Simulation summary

| Formula | Symmetry | Functional | ΔEf [eV per atom] |
|---|---|---|---|
| CuLi3 | Fm-3m | DFT-r2SCAN | 0.06 |